{"compound": "CsZnInTe3", "space_group": "Pmn21, #31", "method": "r2SCAN", "ΔH_f [eV per atom]": -0.71}
{"compound": "Zr2Te3", "space_group": "P3m1", "method": "r²SCAN+D4", "net spin moment [μB/atom]": 0.00}